Relaxed structures from a DFT study of interstitial H near the interface of amorphous Al2O3 on ZnO(11-20)

They can include metastable forms and reference structures, such as a clean host or a free molecule. Learned potentials proposed many of the starting structures, and made any amorphous part.

A periodic cell (Al100HO278Zn128, charge -1), relaxed in HSE06:
507
Lattice="11.2082 10.4233 0 -11.2082 10.4233 0 0 0 24.4161" pbc="T T T"
Zn -3.699 13.125 0.241
Zn 7.532 13.118 0.256
O -7.252 7.158 0.494
O 3.943 7.159 0.505
O -1.573 1.751 0.591
Zn 3.837 5.154 0.607
O -3.655 10.04 0.557
O 7.553 10.032 0.589
Zn -1.654 10.185 0.565
Zn 9.545 10.21 0.589
O -1.49 12.133 0.588
Zn 3.847 15.576 0.591
O -3.658 4.59 0.731
O -3.654 15.027 0.716
O 1.874 15.045 0.736
Zn 1.854 2.622 0.785
O 1.864 4.633 0.752
O -1.739 7.282 0.799
Zn -3.582 7.917 0.778
Zn 1.997 7.922 0.764
Zn 7.639 7.914 0.806
O -9.209 9.807 0.826
O 2.003 9.818 0.816
O -7.435 12.498 0.83
O 3.787 12.506 0.821
Zn 1.863 13.038 0.772
O -1.728 17.698 0.847
Zn 2 18.334 0.76
Zn -1.9 5.24 0.879
Zn -7.463 10.486 0.898
Zn 3.75 10.496 0.906
Zn -1.893 15.663 0.935
Zn -6.378 7.817 2.244
O -4.488 12.509 2.191
O 6.711 12.505 2.209
Zn -0.868 2.537 2.257
O -0.811 4.539 2.348
O 4.727 4.652 2.287
Zn -4.571 5.211 2.265
O -4.521 7.215 2.335
O 6.684 7.209 2.35
Zn 4.83 7.816 2.251
O -6.338 9.808 2.323
O -0.829 9.771 2.332
O 4.865 9.806 2.331
O 10.382 9.786 2.344
Zn -4.479 10.552 2.272
Zn 6.722 10.553 2.295
Zn -0.852 12.946 2.257
O 4.724 15.08 2.279
Zn -4.57 15.63 2.263
O 1.033 1.982 2.393
O 1.12 7.19 2.42
Zn -0.739 7.815 2.401
Zn -10.173 10.413 2.358
Zn 1.029 10.411 2.35
O 1.052 12.402 2.386
Zn -6.335 13.105 2.381
Zn 4.872 13.11 2.384
O -0.797 14.948 2.378
O 1.13 17.611 2.428
Zn -0.722 18.252 2.431
Zn 1.028 5.235 2.466
Zn 1.04 15.656 2.453
O -1.734 1.981 3.934
O -3.627 4.61 3.929
O -7.291 7.223 3.901
O 3.909 7.221 3.901
O -3.602 9.81 3.888
O 7.611 9.808 3.899
O -7.301 12.408 3.947
O -1.729 12.397 3.931
O 3.905 12.408 3.947
Zn -3.593 13.054 3.856
Zn 7.609 13.058 3.862
O -3.621 15.029 3.927
Zn 2.026 2.587 3.987
O 2.019 4.57 4.004
Zn -1.751 5.183 3.981
Zn 3.872 5.241 3.957
O -1.722 7.168 3.982
Zn -3.589 7.823 3.954
Zn 2.041 7.849 4.015
Zn 7.628 7.821 3.958
O -9.178 9.822 3.99
O 2.022 9.821 3.985
Zn -7.3 10.419 3.952
Zn -1.73 10.416 3.952
Zn 3.9 10.42 3.956
Zn 9.479 10.424 3.964
Zn 2.025 13.012 3.986
O 2.02 14.995 4.003
Zn -1.745 15.605 4.001
Zn 3.871 15.667 3.951
O -1.712 17.591 4.002
Zn 2.049 18.273 4.022
Zn 4.84 7.813 5.55
Zn -4.496 10.421 5.54
Zn 6.709 10.421 5.545
O -4.492 12.404 5.517
O 6.711 12.404 5.52
O 1.098 1.972 5.61
Zn -0.777 2.584 5.551
O -0.779 4.566 5.579
O 4.816 4.589 5.562
Zn -4.522 5.212 5.556
Zn 1.087 5.197 5.629
O -4.505 7.194 5.585
O 1.099 7.179 5.615
O 6.705 7.189 5.578
Zn -6.371 7.815 5.555
Zn -0.776 7.799 5.59
O -6.367 9.793 5.561
O -0.788 9.783 5.576
O 4.839 9.791 5.56
O 10.43 9.783 5.578
Zn -10.118 10.414 5.607
Zn 1.081 10.415 5.601
O 1.093 12.395 5.606
Zn -6.361 13.029 5.569
Zn -0.783 13.005 5.556
Zn 4.842 13.029 5.569
O -0.78 14.986 5.599
O 4.812 15.014 5.559
Zn -4.516 15.631 5.559
Zn 1.085 15.619 5.628
O 1.111 17.602 5.625
Zn -0.765 18.222 5.609
O -3.569 4.556 7.149
Zn 7.657 12.997 7.147
O -1.68 1.945 7.189
Zn 2.053 2.584 7.227
O 2.038 4.563 7.229
Zn -1.697 5.173 7.219
Zn 3.904 5.196 7.208
O -7.292 7.174 7.181
O -1.702 7.157 7.206
O 3.913 7.176 7.173
Zn -3.569 7.794 7.213
Zn 2.042 7.795 7.236
Zn 7.658 7.797 7.191
O -9.167 9.774 7.208
O -3.568 9.772 7.155
O 2.032 9.776 7.203
O 7.651 9.776 7.153
Zn -7.297 10.406 7.184
Zn -1.698 10.387 7.229
Zn 3.903 10.403 7.181
Zn 9.52 10.385 7.23
O -7.282 12.389 7.186
O -1.684 12.368 7.195
O 3.913 12.387 7.18
Zn -3.554 12.999 7.152
Zn 2.039 13.006 7.227
O -3.571 14.979 7.158
O 2.028 14.987 7.235
Zn -1.7 15.595 7.241
Zn 3.892 15.616 7.199
O -1.682 17.58 7.228
Zn 2.043 18.216 7.252
Zn -0.728 2.54 8.806
O -0.746 4.52 8.818
O 4.839 4.565 8.825
Zn -4.507 5.17 8.762
O -4.493 7.151 8.85
O 6.737 7.163 8.81
Zn -6.364 7.789 8.813
Zn -0.745 7.773 8.81
Zn 4.867 7.788 8.795
O 10.463 9.744 8.842
O -6.356 9.765 8.785
O 4.858 9.768 8.776
Zn -10.094 10.391 8.837
Zn -4.479 10.377 8.803
Zn 1.099 10.398 8.829
Zn 6.734 10.372 8.801
O -4.453 12.36 8.793
O 6.746 12.357 8.779
Zn -6.317 13.007 8.796
Zn -0.748 12.963 8.826
Zn 4.879 12.994 8.789
O 4.83 14.978 8.813
Zn -4.495 15.607 8.782
Zn -0.733 18.184 8.848
O 1.155 1.952 8.868
Zn 1.121 5.154 8.877
O 1.122 7.14 8.859
O -0.763 9.752 8.851
O 1.137 12.38 8.866
O -0.766 14.944 8.85
Zn 1.102 15.572 8.882
O 1.137 17.559 8.88
O -3.548 4.498 10.317
O -1.618 1.858 10.436
O -7.272 7.13 10.432
O -1.664 7.086 10.401
O 3.945 7.145 10.403
Zn 7.715 7.748 10.424
O -9.166 9.725 10.414
O -3.522 9.695 10.366
O 2.039 9.739 10.399
O 7.708 9.726 10.37
Zn -7.309 10.397 10.397
Zn 3.901 10.384 10.389
O -7.207 12.384 10.419
O 3.974 12.374 10.404
Zn 7.718 12.938 10.383
Zn -3.5 12.979 10.404
O -3.564 14.952 10.355
Zn 3.898 15.569 10.448
Zn 2.132 2.561 10.489
O 2.053 4.553 10.497
Zn -1.676 5.094 10.466
Zn 3.933 5.165 10.48
Zn -3.527 7.73 10.467
Zn 2.086 7.772 10.454
Zn 9.579 10.284 10.537
O -1.634 12.287 10.458
Zn 2.103 12.983 10.494
O 2.023 14.976 10.507
Zn -1.688 15.523 10.512
O -1.625 17.514 10.458
Zn 2.059 18.18 10.501
Zn -1.652 10.29 10.557
O -6.289 9.731 11.941
O 4.92 9.757 11.944
Zn -0.551 2.394 11.989
O -0.675 4.366 12.039
Zn -4.418 5.077 12
O 6.79 12.246 12.04
Zn -0.6 12.837 12.045
O 1.318 1.798 12.136
O 4.906 4.573 12.135
O 6.763 7.193 12.064
Zn -0.76 7.632 12.061
Zn -6.336 7.742 12.065
Zn 4.878 7.746 12.056
Zn -4.407 10.24 12.071
Zn 6.826 10.19 12.089
Zn 1.179 10.257 12.142
O 1.283 12.229 12.141
O -4.424 12.261 12.052
Zn 4.88 12.905 12.084
Zn -6.314 12.982 12.105
O -0.715 14.819 12.111
O 4.89 14.933 12.086
Zn -4.398 15.611 12.076
Zn 1.178 5.121 12.228
O -4.484 7.064 12.227
O 1.198 7.192 12.2
O -0.708 9.612 12.208
Zn -10.024 10.248 12.156
Zn -0.841 18.026 12.202
O -0.721 20.034 12.195
Zn 1.131 15.536 12.254
O 1.19 17.6 12.278
O -3.198 4.101 13.095
O -3.204 14.539 13.112
O -2.004 6.51 13.164
O -3.158 9.255 13.182
O -8.55 9.414 13.207
O 2.638 9.44 13.209
O -2.112 16.961 13.325
O 2.499 4.207 13.411
O 3.71 6.824 13.359
O 8.006 9.3 13.364
O -7.471 12.035 13.365
O -1.917 11.95 13.427
O 3.715 12.026 13.391
O 9.316 11.952 13.431
Al 7.762 12.845 13.421
Al -3.458 12.87 13.44
O 2.457 14.583 13.374
O 3.763 17.188 13.398
Al -7.066 10.331 13.523
Al 4.143 10.319 13.53
Al -1.556 4.835 13.579
Al -3.364 7.556 13.577
Al 2.256 7.787 13.559
Al 3.991 15.428 13.601
Al 2.316 18.18 13.587
Al 4.035 5.096 13.688
Al 7.631 7.522 13.721
Al 2.162 12.825 13.745
Al -1.605 15.276 13.683
Al 2.209 2.42 13.758
Al -1.647 9.946 13.909
Al 9.647 9.952 13.88
O 0.594 2.948 14.298
O 0.238 5.595 14.284
H 6.303 6.473 14.283
O 0.551 13.287 14.363
O 0.197 15.963 14.368
O -5.697 9.984 14.488
O 5.498 9.958 14.509
O -0.053 0.34 14.569
O -0.141 10.682 14.627
Al -0.762 2.014 14.791
O -1.318 8.326 14.82
O 6.862 12.325 14.834
O -4.411 12.424 14.839
O 4.907 14.574 14.831
O -1.024 18.844 14.766
Al -0.839 12.371 14.859
O -6.276 14.562 14.865
O -1.676 3.761 15.017
Al -0.091 7.08 15.13
O 1.321 8.134 15.066
O -1.721 14.118 15.084
O 1.489 18.517 15.144
Al 1.351 4.41 15.21
Al 0.028 17.492 15.181
O -3.712 7.272 15.317
Al 1.247 14.745 15.322
Al 6.881 10.541 15.352
Al -4.444 10.701 15.404
O -2.684 10.371 15.52
O 2.847 5.57 15.621
O 7.746 7.704 15.56
Al -10.193 9.852 15.652
Al 0.967 9.851 15.711
O 8.692 10.299 15.667
O -8.768 10.808 15.697
O 2.414 10.757 15.745
O 2.743 15.935 15.679
O 2.512 2.994 15.768
O 2.482 13.389 15.792
Al 6.145 13.557 15.928
Al -5.025 13.674 15.957
O -4.376 4.795 16.238
Al 6.498 6.63 16.199
Al 3.773 14.537 16.243
O -4.297 15.317 16.233
Al 3.803 4.118 16.259
Al -2.27 7.782 16.261
Al -1.973 18.623 16.315
Al -4.923 6.475 16.43
O -6.239 7.674 16.352
O 5.038 7.674 16.353
O -0.955 1.978 16.564
O -0.924 6.655 16.622
O -1.113 12.235 16.616
Al -1.177 3.73 16.692
O -0.825 17.234 16.672
O 0.414 4.48 16.771
Al -1.318 13.988 16.798
Al -8.046 11.925 16.866
Al 3.171 11.892 16.855
O 4.64 13.06 16.898
O 0.285 14.791 16.866
Al 3.543 6.714 16.977
O -6.551 13.079 16.958
Al 3.407 17.141 16.976
O 6.415 10.394 17.051
O -4.893 10.511 17.089
Al -1.784 10.588 17.086
Al 9.615 10.867 17.098
O -0.134 20.191 17.141
O -0.135 9.726 17.212
O 7.238 13.11 17.347
O -3.916 13.209 17.361
O 4.471 5.277 17.514
O 4.528 15.77 17.459
Al -6.232 9.103 17.614
Al 5.086 9.077 17.615
O 1.788 6.803 17.691
O -2.543 8.77 17.664
O 1.713 17.142 17.716
O -7.309 10.476 17.845
O 3.998 10.46 17.84
Al -3.81 4.497 17.886
Al 0.234 5.929 17.945
Al -3.812 15.117 17.928
O -4.018 6.533 17.99
O 8.977 8.737 17.993
Al 0.145 16.304 17.985
O -4.045 16.996 17.994
O -2.04 4.392 18.095
Al 7.046 11.61 18.202
Al -4.193 11.714 18.215
O -2.026 14.89 18.179
O -7.444 7.919 18.372
O 3.92 7.873 18.424
O -9.084 12.022 18.438
O 2.172 11.97 18.444
O -2.553 11.141 18.623
O 8.737 11.224 18.587
Al -3.657 8.052 18.846
Al -0.38 19.39 18.797
Al 7.623 8.007 18.897
Al -0.068 9.033 18.856
O 2.771 14.523 18.851
O 2.764 4.114 18.982
Al 4.48 14.898 19.024
Al 4.497 4.428 19.056
O -0.484 7.312 19.099
Al 2.394 7.614 19.13
O -5.116 9.045 19.123
O 6.202 9.07 19.145
Al -8.47 10.503 19.148
Al 1.333 13.416 19.112
Al 2.226 18.084 19.102
Al 1.314 3.033 19.166
O -9.73 9.239 19.23
Al 2.884 10.513 19.17
O -4.943 14.594 19.247
O 6.232 14.55 19.213
O -0.479 17.635 19.2
O 0.34 4.717 19.31
O 1.668 9.212 19.294
O -0.339 2.354 19.413
O -0.344 12.782 19.352
O 0.415 15.127 19.42
Al -1.257 3.927 19.688
Al -1.23 14.348 19.746
O 6.322 11.844 19.899
O -4.937 11.887 19.906
Al -1.528 11.666 20.07
Al 9.681 11.676 20.127
O -0.8 9.94 20.187
O 10.309 9.921 20.231
O -2.57 2.772 20.313
O -2.557 13.175 20.313
Al -5.528 10.236 20.395
Al 5.758 10.21 20.434
O 2.184 6.6 20.475
O 8.144 7.636 20.536
O -3.055 7.713 20.466
Al -4.228 13.543 20.501
Al 6.958 13.519 20.483
O 2.161 17.078 20.47
Al -1.399 6.946 20.595
O -7.34 10.271 20.614
O 3.953 10.272 20.643
Al 2.267 15.233 20.622
Al 2.389 4.771 20.73
Al -1.403 17.323 20.685
O 4.228 4.68 20.82
O 4.156 15.163 20.757
O 1.714 3.053 20.945
O -1.742 5.221 20.853
O 1.772 13.439 20.875
O -1.702 15.598 20.948
O -0.175 7.587 21.745
O -4.35 4.344 21.771
O -4.602 9.633 21.789
O 6.66 9.617 21.836
O -4.306 14.764 21.82
O -0.191 18.036 21.801
Al -0.317 9.933 21.945
O -1.072 1.164 21.999
O -9.841 10.55 22.028
O 1.401 10.561 22.021
O -1.055 11.59 21.965
Al -0.35 20.326 21.961
Al 5.319 5.044 22.125
O -5.752 6.815 22.125
Al 1.615 7.09 22.12
Al 7.112 7.739 22.123
Al -4.115 7.764 22.073
Al 5.267 15.481 22.065
Al 1.598 17.51 22.123
Al 1.623 1.923 22.228
O 5.469 6.802 22.16
Al 1.665 12.364 22.198
Al -8.077 10.085 22.301
Al 3.162 10.091 22.311
O 1.803 15.691 22.337
Al -2.573 4.926 22.435
O 1.883 5.285 22.401
O -8.276 8.252 22.524
O 2.954 8.256 22.507
Al -2.548 15.327 22.525
O -7.917 11.968 22.708
O 3.322 11.97 22.701
O -2.747 6.757 22.752
O -2.727 17.17 22.817
O -2.41 3.321 23.109
O -2.41 13.694 23.142
Al -1.093 2.268 23.382
Al -6.628 7.906 23.377
Al 4.586 7.901 23.395
O -1.042 9.205 23.404
Al -1.066 12.667 23.376
O 0.674 2.695 23.538
Al -0.986 7.346 23.51
O -6.696 9.79 23.547
O 0.698 13.139 23.497
O -6.563 14.563 23.515
O 4.627 14.573 23.473
O -1.05 19.632 23.455
O -0.879 5.329 23.566
O 4.525 9.787 23.561
Al -4.854 10.143 23.563
Al 6.368 10.136 23.594
O -5.094 11.974 23.619
O 6.133 11.973 23.628
O -0.891 15.719 23.617
Al -0.979 17.771 23.564
Al -6.664 12.789 23.655
Al 4.566 12.798 23.651
Al 0.865 5.143 23.786
O -4.814 8.237 23.762
O 6.393 8.226 23.801
Al 0.858 15.526 23.768
O 0.883 7.016 23.896
O 0.886 17.405 23.914
